{"formula": "Sn2AuNi3Sb", "sg": "Cm", "xc": "r2SCAN", "d_min(Au–first shell) [Å]": 2.632, "largest Au–ligand distance in the first coordination shell [Å]": 2.833}
{"formula": "AuCuRb2Cl2Br4", "sg": "I4/mmm", "case": "at p = 1 GPa", "xc": "HSE06", "remark": "doubtful: two programs disagree under PBEsol", "d_min(Au–first shell) [Å]": 2.457, "largest Au–ligand distance in the first coordination shell [Å]": 2.457}
{"formula": "Ag5Au2", "sg": "C2/m", "xc": "r2SCAN", "d_min(Au–first shell) [Å]": 2.892, "largest Au–ligand distance in the first coordination shell [Å]": 2.955}
{"formula": "TiAu6Sn", "sg": "C2/m", "xc": "r2SCAN", "d_min(Au–first shell) [Å]": 2.841, "largest Au–ligand distance in the first coordination shell [Å]": 3.135}
{"formula": "Mg4AuCu2Al", "sg": "C2/m", "xc": "PBEsol", "d_min(Au–first shell) [Å]": 2.704, "largest Au–ligand distance in the first coordination shell [Å]": 2.780}
{"formula": "CoAuNa2O4", "sg": "Pm", "xc": "PBEsol", "d_min(Au–first shell) [Å]": 1.982, "largest Au–ligand distance in the first coordination shell [Å]": 1.989}
{"formula": "C8H20AuF6N4P", "sg": "C2/m", "xc": "HSE06+D3", "d_min(Au–first shell) [Å]": 2.052, "largest Au–ligand distance in the first coordination shell [Å]": 2.052}